| Crystal | Space group | Method | Small-sphere absorption in water over the 400–700 nm range [μm²/μm³] | Small-sphere absorption in water over the 700–1350 nm range [μm²/μm³] |
|---|---|---|---|---|
| orthorhombic Mn4 Ta3 W1 | Pmmm, #47 | r2SCAN | 7.0 | 2.4 |
| orthorhombic C1 Cu1 Zr3 | Cmcm, #63 | r2SCAN | 19 | 5.0 |
| orthorhombic Pt1 Rh3 Si2 | Pmc21, #26 | r2SCAN | 15 | 5.0 |
| tetragonal Al2 Mo1 V5 | I4/mmm, #139 | r2SCAN | 10 | 2.7 |
| tetragonal Co1 Nb4 P1 | P4/mcc, #124 | r2SCAN | 9.9 | 3.2 |
| Ca4Mg3In2 | P-3m1 | r2SCAN | 24 | 5.5 |
| hexagonal Cu1 Ge1 | P63/mmc, #194 | r2SCAN | 8.5 | 2.3 |
| monoclinic As1 Ba4 Br2 S1 | P2/m, #10 | r2SCAN+rVV10 | 6.8 | 18 |
| BaLaMg6 | Amm2 | r2SCAN | 26 | 5.2 |
| orthorhombic Ca3 In7 Ni2 | Cmmm, #65 | r2SCAN | 21 | 3.9 |
| cubic Bi1 Co1 La3 | Pm-3m, #221 | r2SCAN+rVV10 | 13 | 7.5 |
| ZrNb2Ga2 | P4/mbm | r2SCAN | 13 | 6.1 |
| orthorhombic Ge1 Nd1 Rh1 | Pnma, #62 | r2SCAN | 14 | 6.2 |
| tetragonal Ga1 La2 Si3 Zn4 | P-4m2, #115 | r2SCAN | 12 | 4.4 |
| tetragonal Ag1 Cu4 Pd5 | P4/mmm, #123 | r2SCAN | 20 | 5.3 |
| orthorhombic Ag1 Ir1 La2 Mg4 | Amm2, #38 | r2SCAN | 19 | 5.3 |
| monoclinic Ba1 P2 Pt1 | P2/m, #10 | r2SCAN | 12 | 2.2 |
| orthorhombic Co1 Fe7 | Immm, #71 | r2SCAN | 15 | 6.1 |
| tetragonal Ga12 La2 Pd1 | P4/nbm, #125 | r2SCAN | 10 | 3.9 |
| cubic Hf1 Ni1 Ru1 Sc1 | F-43m, #216 | r2SCAN | 15 | 7.4 |
| tetragonal Hf1 In1 Zn2 | P4/mmm, #123 | r2SCAN | 12 | 6.7 |
| Sc2CuZn16 | R3m | r2SCAN | 10 | 5.2 |
| rhombohedral Cu2 Mg2 Pd1 | R-3m, #166 | r2SCAN | 31 | 2.5 |
| Sc4SiC2Bi | P-6m2 | r2SCAN | 18 | 5.1 |